Within r²SCAN-D4//ωB97X-D3(BJ), the gas-phase dissociative electron attachment e⁻ + n-C3F7OCH3 → CH3OCFCF2CF3⁻ + F (parent molecule: heptafluoropropyl methyl ether) (remark: not checked against measurements) is found to have a thermodynamic threshold energy at 0 K of 3.62 eV. the gas-phase dissociative ionization e⁻ + GeH(OH)3 → Ge(OH)3⁺ + H + 2 e⁻ was studied in B2GP-PLYP-D3(BJ)//ωB97X-D3(BJ) (remark: not checked against measurements), where its thermodynamic threshold energy at 0 K equals 11.11 eV. the B(NH<sub>3</sub>) + F⁺ + 2e⁻ channel in the electron ionization of gas-phase BF(NH<sub>3</sub>) was studied in ωB97M-V//ωB97X-D3(BJ) (remark: not checked against measurements), where its thermodynamic threshold energy at 0 K equals 24.82 eV. Within PBE0-D3(BJ)//ωB97X-D3(BJ), the gas-phase dissociative ionization e⁻ + B(CH2SiMe3)Cl2 → BCl2⁺ + CH2SiMe3 + 2 e⁻ (remark: not checked against measurements) is found to have a thermodynamic threshold energy at 0 K of 11.98 eV. the gas-phase DEA channel SiF<sub>2</sub>(NCO) + e⁻ → SiF<sub>2</sub> + NCO⁻ was studied in PBE0-D3(BJ)//ωB97X-D3(BJ) (remark: not checked against measurements), where its thermodynamic threshold energy at 0 K equals -0.28 eV. Within ωB97M-V//ωB97X-D3(BJ), dissociative electron ionisation of an isolated MoOBr<sub>3</sub> molecule into MoBr<sub>3</sub>⁺, atomic oxygen and 2 outgoing electrons (remark: not checked against measurements) is found to have a thermodynamic threshold energy at 0 K of 14.69 eV. the gas-phase ion-pair formation e⁻ + Ru(C4H6)(CO) → Ru(CO)⁻ + 1,3-C4H6⁺ + e⁻ (ligand: butadiene) was studied in ωB97M-V//ωB97X-D3(BJ) (remark: not checked against measurements), where its thermodynamic threshold energy at 0 K equals 10.31 eV. the gas-phase dissociative ionization e⁻ + Si(CH2tBu)Cl3 → SiCl3⁺ + CH2tBu + 2 e⁻ was studied in B2GP-PLYP-D3(BJ)//ωB97X-D3(BJ) (remark: not checked against measurements), where its thermodynamic threshold energy at 0 K equals 11.64 eV. Within r²SCAN-D4//ωB97X-D3(BJ), the gas-phase ion-pair formation e⁻ + GaFBr2 → GaFBr⁺ + Br⁻ + e⁻ (remark: not checked against measurements) is found to have a thermodynamic threshold energy at 0 K of 8.74 eV. Within ωB97M-V//ωB97X-D3(BJ), the gas-phase dissociative electron attachment e⁻ + MoO2 → MoO⁻ + O (remark: not checked against measurements; a ground state's spin is unsure) is found to have a thermodynamic threshold energy at 0 K of 5.07 eV. Within PBE0-D3(BJ)//ωB97X-D3(BJ), the gas-phase dissociative ionization e⁻ + RhMe(CO)3 → RhMe(CO)2⁺ + CO + 2 e⁻ (remark: not checked against measurements) is found to have a thermodynamic threshold energy at 0 K of 9.43 eV. Within r²SCAN-D4//ωB97X-D3(BJ), the Br-loss channel forming BClBr⁻ in DEA to gaseous BClBr<sub>2</sub> (remark: not checked against measurements) is found to have a thermodynamic threshold energy at 0 K of 2.89 eV. the SnFBr + F⁺ + 2e⁻ channel in the electron ionization of gas-phase SnF<sub>2</sub>Br was studied in B2GP-PLYP-D3(BJ)//ωB97X-D3(BJ) (remark: not checked against measurements), where its thermodynamic threshold energy at 0 K equals 20.10 eV. Within PBE0-D3(BJ)//ωB97X-D3(BJ), the CH⁺ + CH + 2e⁻ channel in electron ionization of gaseous C<sub>2</sub>H<sub>2</sub> (parent molecule: acetylene) is found to have a thermodynamic threshold energy at 0 K of 20.94 eV. Within PBE0-D3(BJ)//ωB97X-D3(BJ), the gas-phase dissociative ionization e⁻ + c-Si5H10 → H9Si5 (SMILES [SiH]1[SiH2][SiH2][SiH2][SiH2]1) + H⁺ + 2 e⁻ (parent molecule: cyclopentasilane) (remark: not checked against measurements) is found to have a thermodynamic threshold energy at 0 K of 17.09 eV. the gas-phase dissociative electron attachment e⁻ + SiH3SiH → Si(SiH3) + H⁻ was studied in ωB97M-V//ωB97X-D3(BJ) (remark: not checked against measurements), where its thermodynamic threshold energy at 0 K equals 2.47 eV. Within r²SCAN-D4//ωB97X-D3(BJ), the gas-phase DEA reaction RhCl2(NH2) + e⁻ → RhCl(NH2) + Cl⁻ (remark: not checked against measurements; a ground state's spin is unsure) is found to have a thermodynamic threshold energy at 0 K of -0.38 eV. Within B2GP-PLYP-D3(BJ)//ωB97X-D3(BJ), the electron-induced cleavage of a free ReO<sub>3</sub>(OH) molecule into neutral ReO<sub>3</sub>, the OH⁺ fragment ion and 2 outgoing electrons (remark: not checked against measurements) is found to have a thermodynamic threshold energy at 0 K of 17.64 eV. the gas-phase dissociative ionization e⁻ + GaMe2(O2CH) → GaMe2 + O2CH⁺ (rearranged) + 2 e⁻ was studied in PBE0-D3(BJ)//ωB97X-D3(BJ) (remark: not checked against measurements), where its thermodynamic threshold energy at 0 K equals 12.52 eV. the gas-phase dissociative ionization e⁻ + MoO2(acac)2 → MoO2(acac)⁺ + acac + 2 e⁻ (acac: acetylacetonato) was studied in B2GP-PLYP-D3(BJ)//ωB97X-D3(BJ) (remark: not checked against measurements), where its thermodynamic threshold energy at 0 K equals 10.46 eV. the reaction SiF<sub>2</sub>BrI(g) + e⁻ → SiF<sub>2</sub>Br(g) + I⁻(g) was studied in CCSD(T)//ωB97X-D3(BJ) (remark: not checked against measurements), where its thermodynamic threshold energy at 0 K equals 0.28 eV. the I-loss channel forming SiHI⁻ in DEA to gaseous SiHI<sub>2</sub> was studied in PBE0-D3(BJ)//ωB97X-D3(BJ) (remark: not checked against measurements), where its thermodynamic threshold energy at 0 K equals 0.54 eV. the gas-phase dissociative electron attachment e⁻ + SiF3(NMe2) → SiF2(NMe2) + F⁻ was studied in PBE0-D3(BJ)//ωB97X-D3(BJ) (remark: not checked against measurements), where its thermodynamic threshold energy at 0 K equals 3.48 eV. Within PBE0-D3(BJ)//ωB97X-D3(BJ), the gas-phase dissociative ionization e⁻ + LaH(OMe)2 → LaH(OMe)⁺ + OCH3 + 2 e⁻ (remark: not checked against measurements) is found to have a thermodynamic threshold energy at 0 K of 9.74 eV. Within PBE0-D3(BJ)//ωB97X-D3(BJ), the electron-induced cleavage of a free Mg(CF<sub>3</sub>)Cl molecule into neutral MgCl, the CF<sub>3</sub>⁺ fragment ion and 2 outgoing electrons (remark: not checked against measurements) is found to have a thermodynamic threshold energy at 0 K of 11.63 eV. the gas-phase dissociative electron attachment e⁻ + CoF(CO)3 → Co(CO)3 + F⁻ was studied in B2GP-PLYP-D3(BJ)//ωB97X-D3(BJ) (remark: not checked against measurements; a ground state's spin is unsure; spin-contaminated), where its thermodynamic threshold energy at 0 K equals 0.87 eV. Within r²SCAN-D4//ωB97X-D3(BJ), the gas-phase dissociative electron attachment e⁻ + GeMe3(CF3) → GeMe2(CF3) + CH3⁻ (remark: not checked against measurements) is found to have a thermodynamic threshold energy at 0 K of 3.34 eV. Within B2GP-PLYP-D3(BJ)//ωB97X-D3(BJ), the gas-phase dissociative ionization e⁻ + Pt(CO)3(NH3) → Pt(CO)2(NH3) + CO⁺ + 2 e⁻ (remark: not checked against measurements) is found to have a thermodynamic threshold energy at 0 K of 14.79 eV. the gas-phase reaction e + Ru(O<sub>2</sub>CH)<sub>3</sub> → Ru(O<sub>2</sub>CH)<sub>2</sub> + O<sub>2</sub>CH⁺ + 2e with rearrangement of the cation was studied in r²SCAN-D4//ωB97X-D3(BJ) (remark: not checked against measurements), where its thermodynamic threshold energy at 0 K equals 11.12 eV. Within CCSD(T)//ωB97X-D3(BJ), the CrOBr + O⁺ + 2e⁻ channel in the electron ionization of gas-phase CrO<sub>2</sub>Br (remark: not checked against measurements; some of this molecule's thresholds have a large triples correction; spin-contaminated) is found to have a thermodynamic threshold energy at 0 K of 18.29 eV. the gas-phase dissociative ionization e⁻ + HfCpBr → HfBr + Cp⁺ + 2 e⁻ was studied in CCSD(T)//ωB97X-D3(BJ) (remark: not checked against measurements; a ground state's spin is unsure), where its thermodynamic threshold energy at 0 K equals 13.03 eV. Within PBE0-D3(BJ)//ωB97X-D3(BJ), ion-pair production in the gas phase (e + SeO<sub>3</sub> → SeO<sub>2</sub>⁺ + O⁻ + e) (remark: not checked against measurements) is found to have a thermodynamic threshold energy at 0 K of 12.20 eV.